Simulation summary

| crystal | space group | case | theory | result |
|---|---|---|---|---|
| ZrHg2Sb | I-4m2 | biaxial ε∥ = -2.4%, (001) plane | SCAN+rVV10 | electronic DOS in a window of about ±0.2 eV centered on the Fermi energy 0.380 states/eV per atom; ⟨vF⟩ 5.587 10⁵ m/s; strain-induced change in total energy 14.48 meV/atom; average in-plane stress (tensile positive) -4.766 GPa |
| Zr2AuAg | Pmma | - | PBEsol | formation energy per atom -0.38 eV/atom |
| CV2 | P-3m1 | biaxial ε∥ = +2%, (11-20) plane | PBEsol | electronic DOS in a window of about ±0.2 eV centered on the Fermi energy 0.522 states/eV per atom; ⟨vF⟩ 2.052 10⁵ m/s; strain-induced change in total energy 12.94 meV/atom; average in-plane stress (tensile positive) 9.483 GPa |
| NaCaYF6 | P3 | - | HSE06 | volume per atom 12.3 Å3/atom |